Simulation summary

We ran PBEsol on the (001) surface of La2SO6 [C2/c] (11.9 Å film) and found that its average nearest-neighbor distance is 1.848 Å, its geometric slab thickness excluding atomic radii is 10.45 Å and its minimum distance between any two atoms is 1.474 Å.
When Ga$_2$PSb(11$\bar{2}$0) surface [R3m, #160] (film 6.2 angstroms in thickness) is calculated with PBE, the average nearest-neighbor distance is 2.451 Å, the geometric slab thickness excluding atomic radii is 4.957 Å and the minimum distance between any two atoms is 2.347 Å.
When NaCl-type tin monophosphide(001) surface (film 11.2 angstroms in thickness) is calculated with PBE, the average nearest-neighbor distance is 2.712 Å, the geometric slab thickness excluding atomic radii is 8.674 Å and the minimum distance between any two atoms is 2.670 Å.
When PdAu(11$\bar{2}$0) surface [R$\bar{3}$m, #166] (film 5.7 angstroms in thickness) is calculated with PBE, the average nearest-neighbor distance is 2.772 Å, the geometric slab thickness excluding atomic radii is 4.193 Å and the minimum distance between any two atoms is 2.753 Å.
We ran r2SCAN on Ti$_2$Cu(100) surface [I4/mmm, #139] (film 7.2 angstroms in thickness) and found that its average nearest-neighbor distance is 2.660 Å, its geometric slab thickness excluding atomic radii is 5.769 Å and its minimum distance between any two atoms is 2.608 Å.
We ran PBEsol on BaTl$_2$(10$\bar{1}$0) surface [P6$_3$/mmc, #194] (film 18.2 angstroms in thickness) and found that its average nearest-neighbor distance is 3.259 Å, its geometric slab thickness excluding atomic radii is 16.95 Å and its minimum distance between any two atoms is 3.090 Å.
When W$_3$Mo(010) surface [P2$_1$/m, #11] (film 8.9 angstroms in thickness) is calculated with PBEsol, the average nearest-neighbor distance is 2.664 Å, the geometric slab thickness excluding atomic radii is 6.552 Å and the minimum distance between any two atoms is 2.660 Å.
When rutile titania(001) surface (film 8.8 angstroms in thickness) is calculated with LDA, the average nearest-neighbor distance is 1.790 Å, the geometric slab thickness excluding atomic radii is 7.478 Å and the minimum distance between any two atoms is 1.760 Å.